First-principles data

isolated Sn adatom on monolayer-H-covered diamond(111), one H bonded to each top C atom by r²SCAN+rVV10 => shortest interatomic distance to H at the equilibrium adsorption site (lowest in energy) 2.25 Å, adsorption height at the most stable site, measured from the clean surface's topmost atom 2.25 Å, q$_{Bader}$ at the most stable adsorption site -0.03 e, unsigned Hirshfeld spin moment of the adatom in its ground-state adsorption site 1.76 μB